Q: What does r2SCAN+U give for monoclinic FrCo3O6 in No. 12?
A: The ΔE to next VB (same spin) is 0.00 eV.

Q: What does r2SCAN give for cubic La2Tc2O7 in No. 227?
A: The ΔE to next VB (same spin) is 0.00 eV.

Q: What does r2SCAN+U give for tetragonal Ba3Fe2O6 in No. 139?
A: The ΔE to next VB (same spin) is 0.00 eV.

Task: estimate the r2SCAN result for monoclinic Na3Sr2TcO6 in No. 12.
Answer: ΔE to next VB (same spin) 0.00 eV